1. PbGeCTe in P3m1, No. 156: rev-vdW-DF2 density 8.026 g/cm³, mean distance to the nearest neighbour 2.300 Å, lattice constant a 3.307 Å, lattice constant c 9.160 Å, mean distance from the Te site to its first shell of neighbours 2.766 Å